Computed values

WC run on Ti3NbCN3 [Amm2] finished: near-Fermi-level density of states (DOS, window half-width ≈ 0.2 eV) = 0.353 states/eV per atom